1. Cd5Zn2STe6 (P1): DD-RSH-CAM computed widest gap near the Fermi level 1.677 eV, computed gap between filled and empty levels 1.677 eV
2. Zn3Si3WO12 (R3): DFT-HSE06 computed widest gap near the Fermi level 5.433 eV, computed gap between filled and empty levels 5.433 eV